crystal & case & functional & remark & result \\
\hline
gas-phase reaction SiH3N(CH3)2 → SiH3NCH3 + CH3 & - & RPBE//PBE0-D3(BJ) & not checked against measurements & molar reaction enthalpy at 298 K 304.2 kJ mol⁻¹ \\
MoO$_2$Br$_2$ + Si$_2$H$_6$ → MoO$_2$(SiH$_3$)Br + SiH$_3$Br (silylation, gas phase) & - & r2SCAN-D4//ωB97X-D3(BJ) & not checked against measurements; a species has a lower, rearranged form & ΔH of reaction at 298 K 44.2 kJ mol⁻¹ \\
gas-phase reaction CH3CH2CHCH2 → CH3CHCHCH2 + H & - & optB88-vdW//PBE0-D3(BJ) & not checked against measurements & molar reaction enthalpy at 298 K 335.8 kJ mol⁻¹ \\
the gas-phase reaction SrEt2 → SrHEt + C2H4 & - & ωB97M(2)//PBE0-D3(BJ) & not checked against measurements & enthalpy change of the reaction at 298 K 90.6 kJ mol⁻¹ \\
gas-phase protolysis ZnCl2 + HN(CH3)2 → Zn(N(CH3)2)Cl + HCl & - & CCSD(T)//ωB97X-D3(BJ) & - & ΔH of reaction at 298 K 106.5 kJ mol⁻¹ \\
the gas-phase silylation ScCl3 + SiH2Cl2 → Sc(SiHCl2)Cl2 + HCl & - & ωB97M-V//ωB97X-D3(BJ) & not checked against measurements & ΔH of reaction at 298 K 152.0 kJ mol⁻¹; Gibbs free energy of reaction at 100 °C and 1 bar 153.9 kJ mol⁻¹; Gibbs free energy of reaction at 200 °C and 1 bar 154.9 kJ mol⁻¹; Gibbs free energy of reaction at 300 °C and 1 bar 155.8 kJ mol⁻¹; Gibbs free energy of reaction at 400 °C and 1 bar 156.7 kJ mol⁻¹ \\
gas-phase protolysis Rh(Me-amd)(CO)2 + HCl → RhCl(CO)2 + HMe-amd & HMe-amd: N,N'-dimethylacetamidine, Me-amd: N,N'-dimethylacetamidinate & r2SCAN-D4//ωB97X-D3(BJ) & the same calculation in ωB97M-V missed its lab check on transition metals' reaction enthalpies & ΔH of reaction at 298 K 51.4 kJ mol⁻¹ \\
the gas-phase protolysis Zn(C2H5)2 + CH3OH → Zn(C2H5)(CH3O) + C2H6 & - & PBE0-D3(BJ)//ωB97X-D3(BJ) & - & ΔH of reaction at 298 K -68.5 kJ mol⁻¹ \\
addition OsO$_4$(g) + SiH$_4$(g) → OsO$_3$(SiH$_3$)(OH)(g) & - & PW6B95-D3(BJ)//ωB97X-D3(BJ) & not checked against measurements; a species has a lower, rearranged form & ΔH of reaction at 298 K 13.5 kJ mol⁻¹ \\
the gas-phase reaction Zr(N(CH3)2)4 → ZrH(N(CH3)2)3 + CH3NCH2 & - & optB88-vdW//PBE0-D3(BJ) & not checked against measurements & molar reaction enthalpy at 298 K 182.8 kJ mol⁻¹ \\
the gas-phase reaction Ge(OMe)4 + H2S → Ge(OMe)3(SH) + MeOH & - & ωB97M(2)//PBE0-D3(BJ) & not checked against measurements & enthalpy change of the reaction at 298 K -4.7 kJ mol⁻¹ \\
gas-phase abstraction pathway from In(CH$_3$)$_3$ + OH to In(CH$_2$)(CH$_3$)$_2$ + H$_2$O & - & CCSD(T)//ωB97X-D3(BJ) & - & ΔH of reaction at 298 K -77.3 kJ mol⁻¹ \\
gas-phase reaction SiMe3(NEt2) + H2O → SiMe3(OH) + HNEt2 & - & ωB97M-V//PBE0-D3(BJ) & not checked against measurements & enthalpy change of the reaction at 298 K -48.2 kJ mol⁻¹; Gibbs energy change on reaction at 298 K and 1 bar -57 kJ mol⁻¹; Gibbs energy change on reaction at 500 K and 1 bar -65 kJ mol⁻¹; Gibbs energy change on reaction at 700 K and 1 bar -73 kJ mol⁻¹ \\
the gas-phase reaction Si(nPr)(OMe)3 + NH3 → Si(nPr)(NH2)(OMe)2 + MeOH & - & ωB97M-V//PBE0-D3(BJ) & not checked against measurements & enthalpy change of the reaction at 298 K 47.5 kJ mol⁻¹; Gibbs energy change on reaction at 298 K and 1 bar 42 kJ mol⁻¹; Gibbs energy change on reaction at 500 K and 1 bar 35 kJ mol⁻¹; Gibbs energy change on reaction at 700 K and 1 bar 28 kJ mol⁻¹ \\
gas-phase protolysis Si(CH3)3(N(CH3)2) + HCOOH → Si(CH3)2(N(CH3)2)(OCHO) + CH4 & - & ωB97M-V//ωB97X-D3(BJ) & - & ΔH of reaction at 298 K -121.4 kJ mol⁻¹; Gibbs free energy of reaction at 100 °C and 1 bar -110.0 kJ mol⁻¹; Gibbs free energy of reaction at 200 °C and 1 bar -106.7 kJ mol⁻¹; Gibbs free energy of reaction at 300 °C and 1 bar -103.4 kJ mol⁻¹; Gibbs free energy of reaction at 400 °C and 1 bar -99.9 kJ mol⁻¹ \\
gas-phase reaction V(nPr)4 → VH(nPr)3 + propene & - & ωB97M-V//PBE0-D3(BJ) & not checked against measurements & enthalpy change of the reaction at 298 K 120.3 kJ mol⁻¹; Gibbs energy change on reaction at 298 K and 1 bar 65 kJ mol⁻¹; Gibbs energy change on reaction at 500 K and 1 bar 25 kJ mol⁻¹; Gibbs energy change on reaction at 700 K and 1 bar -15 kJ mol⁻¹ \\